{"formula": "Ag3NiCl8", "sg": "C2/m", "xc": "r²SCAN+U+rVV10", "layer thickness between outermost nuclei [Å]": 3.02, "layer spacing in the crystal [Å]": 5.68, "shortest contact between layers [Å]": 3.43}